Computed values

With PBEsol against the same mixture, we obtain for SrIn₃ (I4/mcm, no. 140) (compare: mixture) an E(compound) − E(competing-phase mixture) in PBEsol of 38 meV per atom. Calculations on HfGeSi (Cmcm, no. 63) (compare: mixture) with PBEsol against the same mixture yield an E(compound) − E(competing-phase mixture) in PBEsol of -11 meV per atom. With PBEsol against the same mixture, we obtain for ordered Na₀.₅Li₀.₅MgCl₃ (R3, no. 146) (compare: mixture) an E(compound) − E(competing-phase mixture) in PBEsol of 33 meV per atom. With PBEsol against the same mixture, we obtain for MgTiO(PO₄)F (P2₁2₁2₁, no. 19) (compare: mixture) an E(compound) − E(competing-phase mixture) in PBEsol of 70 meV per atom.